Computed values

1. (100)-oriented tetragonal SnGaAu4Sb2 surface (space group I4/mmm, #139), 5.6 Å film: r²SCAN computed band gap 0.00 eV
2. AgMgBa, slab cut parallel to the (001) plane, about 9 Å thick (on the ordered crystal's own axes), with Sr for the outermost Ba: HSE computed band gap 0.00 eV
3. orthorhombic Sn2PbTe3 (space group Immm, #71): N12 computed band gap 0.23 eV
4. (110)-oriented tetragonal MgCa2Sr2 surface (space group I4/mmm, #139), 5.9 Å film: HSE computed band gap 0.00 eV
5. Y2CoAg (space group P4/mmm), (110) surface, 4.7 Å film: LDA+SOC computed band gap 0.00 eV
6. (10-10)-oriented hexagonal OsScGe surface (space group P-62m, #189), 12.0 Å film: r²SCAN+SOC computed band gap 0.00 eV
7. (10-11)-oriented trigonal AlCu4 surface (space group P-3m1, #164), 9.0 Å film: vdW-DF3-opt1 computed band gap 0.00 eV
8. (100)-oriented tetragonal Ru2LaGeP surface (space group I4mm, #107), 6.2 Å film: HSE computed band gap 0.00 eV
9. tetragonal InTi8 (space group I4/mmm, #139): N12 computed band gap 0.00 eV
10. GaIn5Mg4, slab cut parallel to the (001) plane, about 14 Å thick (on the ordered crystal's own axes): HSE computed band gap 0.00 eV
11. (110)-oriented orthorhombic HgCaSrAs2 surface (space group Cmc21, #36), 12.7 Å film: PBEsol+D3 computed band gap 0.74 eV
12. (110)-oriented tetragonal SrBaTe2 surface (space group P4/mmm, #123), 6.8 Å film: HSE computed band gap 2.66 eV